First-principles data

DFT-r2SCAN run on Co3 Si1 (P63/mmc) finished: density = 8.05 g/cm³, energy above competing phases = 98 meV/atom, cohesive energy = 4.83 eV/atom, states at Fermi level = 0.55 per eV per atom
DFT-r2SCAN run on As1 Pd5 Zn2 (Pbam) finished: formation energy = -0.48 eV/atom
r2SCAN+rVV10 run on K3 Se2 Ta1 Te2 (Fmm2) finished: density = 4.20 g/cm³, energy above competing phases = 3 meV/atom, cohesive energy = 3.81 eV/atom
DFT-r2SCAN run on Co1 Fe1 Si2 (P21), (100) face (remark: on (100), with the saddle 0.54 eV below the gas) finished: barrier to splitting gaseous H2 in r2SCAN = 0 eV